DFT results

Q: What does r2SCAN molecular dynamics give for the As primary knock-on atom (PKA) in GaInAs2 (CuAu-type ordered zinc blende, 2 Ga + 2 In nearest neighbours, 144-atom supercell, 0 K, PKA ≈3° from [1-11] and 5° from the nearest bond, impact parameter 0.2 Å to the Ga atom 2.5 Å ahead along the path, single trajectory at E_PKA = 9.95 eV)?
A: The primary knock-on atom (PKA) kinetic energy Ek at a simulation time of 61.89 fs is 1.04 eV, the primary knock-on atom (PKA) kinetic energy Ek at a simulation time of 90.39 fs is 0.77 eV, the primary knock-on atom (PKA) kinetic energy Ek at a simulation time of 137.12 fs is 0.17 eV, the primary knock-on atom (PKA) kinetic energy Ek at a simulation time of 204.62 fs is 0.05 eV, the primary knock-on atom (PKA) kinetic energy Ek at a simulation time of 302.12 fs is 0.09 eV and the primary knock-on atom (PKA) kinetic energy Ek at a simulation time of 452.12 fs is 0.07 eV.